Q: What does r²SCAN+rVV10 give for a cubic Nb3Pt(111)/hexagonal ZnS(0001)A [4H polytype] stack (remark: this method failed a lab check: work of separation)?
A: The work per unit area to separate the interface into two free surfaces is 2.66 J/m^2.